[DD-PBE0 on HSE06 geometries] monoclinic HfO2, Ba_Hf-F_O associate, charge 0, spin 1/2, on the O site with 3 Hf at a mean 2.08 Å, about C1 symmetry, nucleus: Hf with 7 O at 1.98 to 2.36 Å, 2.27 Å from the atom with the most spin (remark: this charge is never the stable one): N↑ − N↓ in the atom's Voronoi cell = -0.012 electrons